Computed values

SrCaMgAs2 (Cmc21); HSE06; calculated band gap Eg: 1.63 eV
CuRh3 (I4/mmm), on the lattice of IrRh3; HISS; calculated band gap Eg: 0.00 eV
ordered In0.25Ga0.75P0.75As0.25 (Amm2), -1% axial strain in the [001] direction; B1WC; calculated band gap Eg: 1.80 eV
GaSiCN (P3m1); r2SCAN; calculated band gap Eg: 3.34 eV
Fe3PtNi2 (Cmmm); MS1; calculated band gap Eg: 0.00 eV
MgGeZn2O4 (Pmm2); B1WC; calculated band gap Eg: 2.66 eV
IrNiCu (I4mm), lattice fixed to that of CoNiCu; r2SCAN; calculated band gap Eg: 0.00 eV
Yb4Ag3PtSb4 (P-43m); r2SCAN; calculated band gap Eg: 0.00 eV